Calculated properties

Si2GeSn [R3m], under uniaxial strain of -1.5% in the [11-20] direction by r2SCAN -> density of electronic states g(E) within roughly 0.2 eV on either side of the Fermi level 0.032 states/eV per atom, strain-induced change in total energy 2.123 meV atom⁻¹, uniaxial tensile stress (negative in compression) -1.849 GPa
TaNbC2 [Imm2], fixed TaNbN2 cell by PBE -> density of electronic states g(E) within roughly 0.2 eV on either side of the Fermi level 0.749 states/eV per atom, avg. Fermi velocity vF 3.502 10⁵ m/s
Hf3Ni [P63/mmc], at 5 GPa by optB88-vdW -> density of electronic states g(E) within roughly 0.2 eV on either side of the Fermi level 1.055 states/eV per atom
δ′-Ti2N [I41/amd] by WC -> density of electronic states g(E) within roughly 0.2 eV on either side of the Fermi level 0.437 states/eV per atom